First-principles data

CCSD(T)//PBE0-D3(BJ) run on gas-phase reaction Hf(CF3)(OMe)3 → Hf(CF3)(OMe)2 + OMe (remark: not checked against measurements; a species has a lower, rearranged form) finished: BDE at 298 K = 535.0 kJ mol⁻¹
PBE0-D3(BJ) run on gas-phase reaction V(NtBu)(OtBu)3 → V(NtBu)(OtBu)2 + OtBu (remark: not checked against measurements) finished: BDE at 298 K = 339.5 kJ mol⁻¹, reaction entropy change at 298 K, 1 bar = 227 J/(mol K)
ωB97M(2)//PBE0-D3(BJ) run on the gas-phase reaction Pt(dmap)2 → Pt(dmap) + dmap, dmap: 1-dimethylamino-2-propoxo (remark: not checked against measurements; far from the other functionals) finished: BDE at 298 K = 552.0 kJ mol⁻¹
r²SCAN-D4//PBE0-D3(BJ) run on gas-phase reaction Rh(MeCp)(cod) → Rh(cod) + MeCp, cod: 1,5-cyclooctadiene (remark: not checked against measurements) finished: BDE at 298 K = 374.5 kJ mol⁻¹
ωB97M(2)//PBE0-D3(BJ) run on gas-phase reaction CrO2(OtBu)2 → CrO2(OtBu) + OtBu (remark: not checked against measurements) finished: BDE at 298 K = 361.8 kJ mol⁻¹
ωB97M(2)//PBE0-D3(BJ) run on gas-phase reaction Ag(acac) → Ag + acac, acac: acetylacetonato (remark: not checked against measurements) finished: BDE at 298 K = 240.6 kJ mol⁻¹
PBE0-D3(BJ) run on gas-phase reaction Hf(hmds)(OMe)3 → Hf(OMe)3 + hmds, hmds: bis(trimethylsilyl)amido (remark: not checked against measurements) finished: BDE at 298 K = 452.1 kJ mol⁻¹, reaction entropy change at 298 K, 1 bar = 240 J/(mol K)
r²SCAN-D4//PBE0-D3(BJ) run on gas-phase reaction Co(MeCp)(CO)2 → Co(CO)2 + MeCp (remark: not checked against measurements) finished: BDE at 298 K = 361.3 kJ mol⁻¹
ωB97M-V//PBE0-D3(BJ) run on gas-phase reaction Hf(NMe2)4(py) → Hf(NMe2)4 + pyridine, py: pyridine (remark: not checked against measurements) finished: BDE at 298 K = 60.7 kJ mol⁻¹, Gibbs energy change on reaction at 298 K and 1 bar = 5 kJ mol⁻¹, Gibbs energy change on reaction at 500 K and 1 bar = -34 kJ mol⁻¹, Gibbs energy change on reaction at 700 K and 1 bar = -73 kJ mol⁻¹
PBE0-D3(BJ) run on gas-phase reaction MoF5I → MoF5 + I finished: BDE at 298 K = 61.9 kJ mol⁻¹, reaction entropy change at 298 K, 1 bar = 149 J/(mol K)
CCSD(T)//PBE0-D3(BJ) run on gas-phase reaction BiH2I → BiH2 + I (remark: not checked against measurements) finished: BDE at 298 K = 191.3 kJ mol⁻¹
ωB97M-V//PBE0-D3(BJ) run on the gas-phase reaction ReBr6 → ReBr5 + Br (remark: unsure, as CCSD(T) disagrees; spin-orbit coupling is treated only roughly) finished: BDE at 298 K = 9.0 kJ mol⁻¹, Gibbs energy change on reaction at 298 K and 1 bar = -32 kJ mol⁻¹, Gibbs energy change on reaction at 500 K and 1 bar = -61 kJ mol⁻¹, Gibbs energy change on reaction at 700 K and 1 bar = -89 kJ mol⁻¹
r²SCAN-D4//PBE0-D3(BJ) run on gas-phase reaction SbEt3 → SbEt2 + Et finished: BDE at 298 K = 210.2 kJ mol⁻¹
CCSD(T)//PBE0-D3(BJ) run on the gas-phase reaction WCl4 → WCl3 + Cl finished: BDE at 298 K = 357.4 kJ mol⁻¹
ωB97M-V//PBE0-D3(BJ) run on gas-phase reaction W(CO)5(py) → W(CO)4(py) + CO, py: pyridine (remark: this method missed its lab check) finished: BDE at 298 K = 166.2 kJ mol⁻¹, Gibbs energy change on reaction at 298 K and 1 bar = 118 kJ mol⁻¹, Gibbs energy change on reaction at 500 K and 1 bar = 83 kJ mol⁻¹, Gibbs energy change on reaction at 700 K and 1 bar = 49 kJ mol⁻¹
ωB97M-V//PBE0-D3(BJ) run on gas-phase reaction TaCl5(NH2Me) → TaCl5 + MeNH2 (remark: not checked against measurements) finished: BDE at 298 K = 131.0 kJ mol⁻¹, Gibbs energy change on reaction at 298 K and 1 bar = 84 kJ mol⁻¹, Gibbs energy change on reaction at 500 K and 1 bar = 51 kJ mol⁻¹, Gibbs energy change on reaction at 700 K and 1 bar = 20 kJ mol⁻¹
ωB97M-V//PBE0-D3(BJ) in PySCF run on gas-phase reaction RhCp(C4H6) → RhCp + butadiene, C4H6: butadiene (remark: not checked against measurements; unsure, as CCSD(T) disagrees) finished: BDE at 298 K = 301.3 kJ mol⁻¹
ωB97M(2)//PBE0-D3(BJ) run on the gas-phase reaction Si(OMe)3(StBu) → Si(OMe)3 + StBu (remark: not checked against measurements) finished: BDE at 298 K = 398.8 kJ mol⁻¹
ωB97M-V//PBE0-D3(BJ) run on gas-phase reaction Fe(CO)4(thf) → Fe(CO)3(thf) + CO, thf: tetrahydrofuran (remark: this method missed its lab check; unsure, as CCSD(T) disagrees; a ground state's spin is unsure) finished: BDE at 298 K = 93.9 kJ mol⁻¹, Gibbs energy change on reaction at 298 K and 1 bar = 36 kJ mol⁻¹, Gibbs energy change on reaction at 500 K and 1 bar = -2 kJ mol⁻¹, Gibbs energy change on reaction at 700 K and 1 bar = -40 kJ mol⁻¹
r²SCAN-D4//PBE0-D3(BJ) run on gas-phase reaction TiCl3(OEt) → TiCl2(OEt) + Cl finished: BDE at 298 K = 418.2 kJ mol⁻¹
ωB97M-V//PBE0-D3(BJ) run on gas-phase reaction Zr(GeH3)Cl3 → ZrCl3 + GeH3 (remark: not checked against measurements) finished: BDE at 298 K = 218.1 kJ mol⁻¹, Gibbs energy change on reaction at 298 K and 1 bar = 172 kJ mol⁻¹, Gibbs energy change on reaction at 500 K and 1 bar = 139 kJ mol⁻¹, Gibbs energy change on reaction at 700 K and 1 bar = 107 kJ mol⁻¹
ωB97M-V//PBE0-D3(BJ) run on gas-phase reaction Cr(C2Me2)(CO)5 → Cr(C2Me2)(CO)4 + CO, C2Me2: 2-butyne (remark: this method missed its lab check) finished: BDE at 298 K = 58.2 kJ mol⁻¹, Gibbs energy change on reaction at 298 K and 1 bar = 14 kJ mol⁻¹, Gibbs energy change on reaction at 500 K and 1 bar = -16 kJ mol⁻¹, Gibbs energy change on reaction at 700 K and 1 bar = -46 kJ mol⁻¹
ωB97M-V//PBE0-D3(BJ) run on gas-phase reaction VO(NEt2)3 → VO(NEt2)2 + NEt2 (remark: not checked against measurements) finished: BDE at 298 K = 267.4 kJ mol⁻¹, Gibbs energy change on reaction at 298 K and 1 bar = 202 kJ mol⁻¹, Gibbs energy change on reaction at 500 K and 1 bar = 157 kJ mol⁻¹, Gibbs energy change on reaction at 700 K and 1 bar = 113 kJ mol⁻¹
ωB97M(2)//PBE0-D3(BJ) run on gas-phase reaction GeCl3(NHiPr) → GeCl3 + NHiPr (remark: not checked against measurements) finished: BDE at 298 K = 342.5 kJ mol⁻¹
CCSD(T)//PBE0-D3(BJ) run on gas-phase reaction TeMeI → TeMe + I (remark: spin-orbit coupling is treated only roughly) finished: BDE at 298 K = 162.4 kJ mol⁻¹
ωB97M-V//PBE0-D3(BJ) run on gas-phase reaction In(SiMe3)3 → In(SiMe3)2 + SiMe3 (remark: not checked against measurements) finished: BDE at 298 K = 259.1 kJ mol⁻¹, Gibbs energy change on reaction at 298 K and 1 bar = 205 kJ mol⁻¹, Gibbs energy change on reaction at 500 K and 1 bar = 165 kJ mol⁻¹, Gibbs energy change on reaction at 700 K and 1 bar = 127 kJ mol⁻¹
CCSD(T)//PBE0-D3(BJ) run on gas-phase reaction Se(CF3)2 → Se(CF3) + CF3 finished: BDE at 298 K = 262.6 kJ mol⁻¹
ωB97M-V//PBE0-D3(BJ) run on gas-phase reaction ScCl3(PMe3) → ScCl3 + PMe3 (remark: not checked against measurements) finished: BDE at 298 K = 147.6 kJ mol⁻¹, Gibbs energy change on reaction at 298 K and 1 bar = 101 kJ mol⁻¹, Gibbs energy change on reaction at 500 K and 1 bar = 67 kJ mol⁻¹, Gibbs energy change on reaction at 700 K and 1 bar = 33 kJ mol⁻¹
ωB97M(2)//PBE0-D3(BJ) run on gas-phase reaction Cr(CO)5(PF3) → Cr(CO)5 + PF3 (remark: this method missed its lab check) finished: BDE at 298 K = 188.4 kJ mol⁻¹
r²SCAN-D4//PBE0-D3(BJ) run on gas-phase reaction YCl2I → YCl2 + I (remark: not checked against measurements) finished: BDE at 298 K = 369.7 kJ mol⁻¹
PBE0-D3(BJ) run on gas-phase reaction Al(NHMe)3 → Al(NHMe)2 + NHMe (remark: not checked against measurements) finished: BDE at 298 K = 388.5 kJ mol⁻¹, reaction entropy change at 298 K, 1 bar = 182 J/(mol K)
ωB97M-V//PBE0-D3(BJ) run on gas-phase reaction Cu(acac)(SMe2) → Cu(acac) + Me2S, acac: acetylacetonato (remark: this method missed its lab check) finished: BDE at 298 K = 120.0 kJ mol⁻¹, Gibbs energy change on reaction at 298 K and 1 bar = 75 kJ mol⁻¹, Gibbs energy change on reaction at 500 K and 1 bar = 43 kJ mol⁻¹, Gibbs energy change on reaction at 700 K and 1 bar = 10 kJ mol⁻¹